CuNi3Mg4 in P4/mmm, no. 123 by DFT (r2SCAN) => Re(ε) at 633 nm -5.9, imaginary permittivity ε″ at 633 nm 13